First-principles data

- CaMnF6 [R-3]: PBEsol (remark: doubtful: two programs disagree under PBEsol) lowest zone-center optical phonon frequency (negative if imaginary) 77.61 cm^-1
- Na₂SiS₃ [Cmc2₁, No. 36], at the lattice parameters of Ag₂SiS₃: LDA calculated electronic band gap 2.85 eV
- HfGe5N8 [I-4]: MS-PBEl (remark: doubtful) directional harmonic mean hole mass ⟨1/mh*⟩⁻¹ 1.016 m₀
- Rb₂InScS₄ [P2/m, No. 10]: mBEEF atomic volume 25.4 Å³ per atom